crystal & symmetry & theory & result \\
\hline
La2Pt5Cu5 & Pmmm & r2SCAN meta-GGA & stiffness coefficient c$_{11}$ 273 GPa; stiffness coefficient c$_{12}$ 105 GPa; stiffness coefficient c$_{13}$ 106 GPa; stiffness coefficient c$_{22}$ 263 GPa; stiffness coefficient c$_{23}$ 109 GPa; stiffness coefficient c$_{33}$ 245 GPa \\
ZrMn$_{4}$Al$_{8}$ & I4/mmm, tetragonal & r2SCAN meta-GGA & stiffness coefficient c$_{11}$ 255 GPa; stiffness coefficient c$_{12}$ 39.7 GPa; stiffness coefficient c$_{13}$ 49.8 GPa; stiffness coefficient c$_{33}$ 211 GPa; stiffness coefficient c$_{44}$ 78.7 GPa; stiffness coefficient c$_{66}$ 62.9 GPa \\